Calculated properties

1. bixbyite indium oxide, calcium at the indium position, charge 0, spin 1/2, on the In site with 6 O at a mean 2.18 Å, about C1 symmetry, nucleus: In with 6 O at 2.13 to 2.29 Å, 4.83 Å from the atom with the most spin: DD-PBE0 on HSE06 geometries (remark: a lower, rearranged state exists; the isotropic part lacks core polarization) ¹¹⁵In isotropic hyperfine constant -46.7 MHz, b(¹¹⁵In) (A∥ = a + 2b) 1.34 MHz